{"formula": "partially Cl-substituted Si(111):H (one H per top Si atom, 2.6 H nm⁻² exchanged for Cl)", "case": "removal of one surface atom as SiCl(g), A = 1.15 nm² per surface cell", "xc": "rev-vdW-DF2//r2SCAN+rVV10", "remark": "not checked against measurements; an upper bound", "removal energy at the easiest site found, with any ligands taken from the surface [eV]": 5.80}